* vacancy-compensated Sr-doped ZrO2 (monoclinic, P21/c) with 6.25% Sr on cation sites and 3.12% vacancies on O sites, epitaxially strained to the (001) plane of the polar phase at 0% biaxial strain, in its own lowest-energy orientation, single Zr30Sr2O62 SQS: r²SCAN (remark: not checked against measurements) mean static relative permittivity at constant strain 20.6, out-of-plane static dielectric constant (constant strain, long axis parallel to the film normal, twofold axis perpendicular to it) 17.5, ε_∞ (mean) 4.75, lowest principal static κ at fixed strain 17.4, intermediate principal value of the clamped static dielectric tensor 21.8, ε_max^S (static, largest principal value) 22.6
* ZrO2, tetragonal, S.G. P42/nmc, at zero stress: r²SCAN (remark: the same calculation in r2SCAN+rVV10 missed its lab check) mean static relative permittivity at constant strain 56.8, lowest principal static κ at fixed strain 18.0, intermediate principal value of the clamped static dielectric tensor 75.4, ε_max^S (static, largest principal value) 76.9
* monoclinic HfO2, space group P21/c, with Si substituted on 6.25% of the cation sublattice, epitaxially strained to the (111) plane of the polar phase at -3% biaxial strain, in its own lowest-energy orientation, single Hf30Si2O64 SQS: PBEsol (remark: not checked against measurements; the monoclinic phase is strongly distorted) mean static relative permittivity at constant strain 20.3, static permittivity normal to the film at fixed strain, with its long axis at about 55° to the film's normal, its twofold axis at about 55° to the film's normal and the normal within its acute angle 19.2, ε_∞ (mean) 4.88, lowest principal static κ at fixed strain 15.4, intermediate principal value of the clamped static dielectric tensor 19.9, ε_max^S (static, largest principal value) 25.5
* rutile TiO2 with 2 Al for Ti and 1 O vacancy in 16 formula units, lowest arrangement found, (101) film strained 50% of the way to the lattice of RuO2, space group P1, the ideal rutile cell's axes, single domain at 0 K and fixed strain: PBEsol (remark: the same calculation in r2SCAN+rVV10 missed its lab check; the rutile cell can't hold a distortion that may lower it; for one orientation of the dopants; the cell is polar, so this may be a frozen ferroelectric's response; undoped rutile TiO2 comes out much too soft) mean static dielectric constant ε_0 229, out-of-plane ε(0) 371, static relative permittivity along the a axis 108, static dielectric tensor component ε_bb 98.4, static dielectric tensor component ε_cc 480
* t-HfO2:Ca (P42/nmc) with 3.12% Ca on the cation sublattice and 1.56% charge-compensating V_O on the O sublattice, epitaxially strained to the (001) plane of the polar phase at -3% biaxial strain, in its own lowest-energy orientation, single Hf31CaO63 SQS: r2SCAN+rVV10 (remark: this method missed its lab check) mean static relative permittivity at constant strain 57.5, out-of-plane static permittivity at constant strain, with the four-fold axis perpendicular to the film 18.0, lowest principal static κ at fixed strain 17.9, intermediate principal value of the clamped static dielectric tensor 57.4, ε_max^S (static, largest principal value) 97.3
* polar orthorhombic (Pca21) HfO2 with In on 12.5% of the cation sites and compensating vacancies on 3.12% of the O sites, zero external stress, random alloy modelled by one Hf28In4O62 SQS: HSE06 mean static relative permittivity at constant strain 21.1, ε_11^S (static, a = long axis) 18.5, constant-strain static dielectric constant, b-axis component 21.1, κ along the polar axis c (static, fixed strain) 23.7
* tetragonal (P42/nmc) ZrO2 with Y on 6.25% of the cation sites, Si on 3.12% of the cation sites and compensating vacancies on 1.56% of the O sites, stress-free, one quasi-random Zr29Y2SiO63 cell: LDA (remark: the same calculation in r2SCAN+rVV10 missed its lab check) mean static relative permittivity at constant strain 33.6, lowest principal static κ at fixed strain 24.5, intermediate principal value of the clamped static dielectric tensor 35.7, ε_max^S (static, largest principal value) 40.6
* monoclinic (P21/c) Hf0.5Zr0.5O2 with La on 12.5% of the cation sites and Nb on 12.5% of the cation sites, stress-free, one quasi-random Hf12Zr12La4Nb4O64 cell: r²SCAN mean static relative permittivity at constant strain 24.7, lowest principal static κ at fixed strain 18.3, intermediate principal value of the clamped static dielectric tensor 24.4, ε_max^S (static, largest principal value) 31.4
* anatase TiO2 co-doped with 1 Ba and 2 Ta on Ti sites per 8 formula units, most stable of the configurations tested, unstressed P2 structure, axes as in ideal anatase with a ≤ b, single-domain constant-strain values at 0 K: LDA (remark: the same calculation in r2SCAN+rVV10 missed its lab check) mean static dielectric constant ε_0 30.8, static relative permittivity along the a axis 35.5, static dielectric tensor component ε_bb 35.5, static dielectric tensor component ε_cc 21.5
* polar orthorhombic (Pca21) ZrO2 with Al on 6.25% of the cation sites and compensating vacancies on 1.56% of the O sites, (001)-oriented film at -2% biaxial strain, single Zr30Al2O63 special quasirandom structure: PBEsol (remark: not checked against measurements) mean static relative permittivity at constant strain 27.7, through-thickness static dielectric constant at fixed strain 34.9, ε_∞ (mean) 5.41, ε_11^S (static, a = long axis) 21.5, constant-strain static dielectric constant, b-axis component 26.7, κ along the polar axis c (static, fixed strain) 34.9
* ZrO2:(Ga,Ta) in the polar Pca2₁ phase, on 3.12% and 3.12% of cation sites respectively, zero external stress, random alloy modelled by one Zr30GaTaO64 SQS: r²SCAN mean static relative permittivity at constant strain 26.5, ε_11^S (static, a = long axis) 21.8, constant-strain static dielectric constant, b-axis component 28.9, κ along the polar axis c (static, fixed strain) 29.0
* polar orthorhombic (Pca21) Hf0.5Zr0.5O2 with Eu on 18.8% of the cation sites and compensating vacancies on 4.69% of the O sites, zero external stress, random alloy modelled by one Hf13Zr13Eu6O61 SQS: PBEsol (remark: the polar phase is strongly distorted; a more distorted form of the stress-free polar phase is lower) mean static relative permittivity at constant strain 27.0, ε_11^S (static, a = long axis) 22.5, constant-strain static dielectric constant, b-axis component 26.2, κ along the polar axis c (static, fixed strain) 32.3